Simulation summary

| compound | symmetry | method | result |
|---|---|---|---|
| PbYPuO6 | P-31c, No. 163 | r2SCAN+U | lead electric field gradient (Vzz) 0.48 ×10²¹ V/m²; (Vxx − Vyy)/Vzz at the Pb site 0.11; yttrium electric field gradient (Vzz) 8.31 ×10²¹ V/m²; (Vxx − Vyy)/Vzz at the Y site 0.00; oxygen electric field gradient (Vzz) 5.13 ×10²¹ V/m²; (Vxx − Vyy)/Vzz at the O site 0.29 |
| Ta6Mo | I4/mmm | r2SCAN | color coordinate L* 73; a* 1; CIELAB yellow-blue coordinate b* -1; chroma in the CIE L*a*b* colour space 2 |
| Cu3InS4 | Pmn2_1, No. 31 | r2SCAN | heat of formation -0.46 eV/atom |
| RbTlPaBr6 | P-31c | r2SCAN+rVV10 | effective mass of electrons in the (001) plane 14 mₑ; me* along c 19 mₑ |
| Gd3MgO | Pm-3m, No. 221 | r2SCAN | volume 23.4 Å^3/atom |
| AgMnPdO4 | Imma, No. 74 | r2SCAN+U shifted to the HSE06 gap | long-wavelength index of refraction 2.90; high-frequency dielectric constant 8.40; real refractive index (589 nm) 3.58; double refraction at long wavelengths 0.227; birefringence at 589 nm 0.361; photon energy at which the direct absorption coefficient reaches 1 μm⁻¹ 1.91 eV |
| ZrTaCo2 | Amm2 | r2SCAN with spin–orbit coupling | magnetic anisotropy constant K 0.77 MJ/m³; magnetocrystalline anisotropy (MCA) 0.15 meV per magnetic atom |
| Li3Ca2PaSe6 | C2/m, No. 12 | r2SCAN | calcium electric field gradient (Vzz) 0.49 ×10²¹ V/m²; (Vxx − Vyy)/Vzz at the Ca site 0.45; size of the Ca NMR quadrupolar coupling CQ 0.481 MHz; highest nuclear quadrupole resonance frequency of calcium 0.101 MHz; protactinium electric field gradient (Vzz) -1.39 ×10²¹ V/m²; (Vxx − Vyy)/Vzz at the Pa site 0.34 |